DFT results

compound & method & remark & common logarithm of the desorption rate coefficient k_des in s⁻¹ at 200 °C & common logarithm of the desorption rate coefficient k_des in s⁻¹ at 300 °C & common logarithm of the desorption rate coefficient k_des in s⁻¹ at 400 °C \\
\hline
Al(CH3)F2 adsorbed on Rh(111) & detailed balance with unit sticking on r²SCAN+rVV10//rev-vdW-DF2 & the same calculation in rev-vdW-DF2 missed its lab check on binding energies; some starts fell apart, so it may be short-lived; the slab's lower magnetic state isn't used & 0.2 & 3.1 & 5.0 \\